First-principles data

AuSn₅Ge (space group P3m1, no. 156) / r2SCAN / crystallographic density Dx: 6.65 g/cm3 / ΔE vs. competing phases: 73 meV atom⁻¹ / E_coh: 3.34 eV/atom / electronic density of states at the Fermi level N(EF): 0.20 per eV per atom
ordered Sc₀.₈Ga₀.₂N (space group I4/m, no. 87) / HSE06 / calculated Eg: 1.61 eV
Ti₆Fe₇Zn₅ (space group R3̄m, no. 166), NM calculation / r2SCAN / ΔHf: 0.01 eV/atom
Ge₃Sb₄ (space group R3̄m, no. 166) / r2SCAN+rVV10 / cell volume per atom: 28.0 A^3/atom
La₂NiSnS₆ (space group P2₁/m, no. 11) / r2SCAN+rVV10 / crystallographic density Dx: 5.19 g/cm3 / ΔE vs. competing phases: 85 meV atom⁻¹ / E_coh: 5.01 eV/atom / electronic density of states at the Fermi level N(EF): 0.20 per eV per atom
CON2S2 (space group C2/c) / HSE06+D3 / calculated smallest direct gap: 2.43 eV / crystallographic density Dx: 2.01 g/cm3 / ΔE vs. competing phases: 427 meV atom⁻¹
Zn₂WO₅ (space group I4₁/amd, no. 141) / r2SCAN / ΔHf: -1.82 eV/atom
Mn₃IrAl (space group P2₁2₁2₁, no. 19) / r2SCAN / crystallographic density Dx: 8.69 g/cm3 / ΔE vs. competing phases: -22 meV atom⁻¹ / E_coh: 4.54 eV/atom / electronic density of states at the Fermi level N(EF): 0.22 per eV per atom